Calculated properties

Within SevenNet-l3i5 (machine-learned potential), a neutral H interstitial in Zr2CSi [Pmc21] (32-atom cell, from the pure elements) is found to have a formation energy of -0.1 eV.
A neutral interstitial Cu atom in In4S2SeTe [P3m1] (-1.5% biaxial strain in the (0001) plane of the ordered structure, 32-atom supercell, referenced to the pure elements) was studied in PBE+D3 (remark: doubtful: it includes the strain energy of another functional's geometry), where its formation energy equals 1.3 eV.
Within LDA, a neutral interstitial H atom in PdSSe [P2_1/c] (24-atom cell, chemical potentials of the pure elements) (remark: doubtful: it includes the strain energy of another functional's geometry) is found to have a formation energy of 0.1 eV.
Within PET-OMat-S (machine-learned potential), a neutral vacant Si site in 3C-CSi [F-43m] (54-atom cell, C-rich growth conditions) is found to have a formation energy of 7.1 eV.
A neutral native C interstitial in rhombohedral Al4C3 [R-3m] (28-atom cell, C-rich growth conditions) was studied in PBEsol+D3(BJ) (remark: doubtful: it includes the strain energy of another functional's geometry), where its formation energy equals 3.7 eV.
Within PBEsol+D3, a neutral Se antisite on the Ga site (site 1 of 2) in gamma-GaSe [R3m] (Se-rich chemical potentials, 28 atoms per supercell, biaxial ε∥ = +2% in (0001)) (remark: doubtful: it includes the strain energy of another functional's geometry) is found to have a formation energy of 1.3 eV.
A neutral Ga antisite on the Sb site (next to 2 Ga and 2 In) in AlGaIn2Sb4 [P-4m2] (32-atom cell, chemical potentials of the pure elements) was studied in PET-OMat-S (machine-learned potential), where its formation energy equals 1.0 eV.
A neutral Rh vacancy in Ir3Rh [I4/mmm] (32-atom cell, Rh-rich) was studied in PET-MAD-S 1.6 (machine-learned potential), where its formation energy equals 1.8 eV.
A neutral vacant Mo site (next to 3 S and 3 Se) in MoS2Se2Ti [P3m1] (36-atom cell, chemical potentials of the pure elements) was studied in MACE-MPA-0 (machine-learned potential) (remark: doubtful: it includes the strain energy of another functional's geometry), where its formation energy equals 4.2 eV.
A neutral Co antisite on the Ni site in B2Co2FeNi [Cm] (36-atom cell, chemical potentials of the pure elements) was studied in PET-OMat-S (machine-learned potential), where its formation energy equals -0.1 eV.
A neutral vacant As site (site 2 of 2) in ordered AlP0.5As0.5 [P3m1] (32-atom cell, chemical potentials of the pure elements) was studied in r2SCAN (remark: doubtful: it includes the strain energy of another functional's geometry), where its formation energy equals 4.6 eV.
Within r2SCAN, a neutral vacant As site (8-fold site) in As2Zr [Pnma] (24-atom cell, Zr-rich growth conditions) is found to have a formation energy of -0.4 eV.
Within SevenNet-0 (machine-learned potential), a neutral vacant N site (site 1 of 8) in GeN8Si2Sn3 [Pm] (28-atom cell, chemical potentials of the pure elements) is found to have a formation energy of 2.9 eV.
A neutral vacant Sr site (11-fold site) in Ge3LiSr2 [Pnnm] (48-atom cell, chemical potentials of the pure elements) was studied in r2SCAN (remark: doubtful: it includes the strain energy of another functional's geometry), where its formation energy equals 2.8 eV.
Within PBEsol, a neutral vacant Te site in ordered HgTe0.25S0.75 [P-43m] (32-atom cell, chemical potentials of the pure elements) is found to have a formation energy of 1.7 eV.
A neutral Mn vacancy in MnS [R-3m] (28-atom cell, Mn-rich) was studied in r2SCAN (remark: doubtful: it includes the strain energy of another functional's geometry), where its formation energy equals 2.5 eV.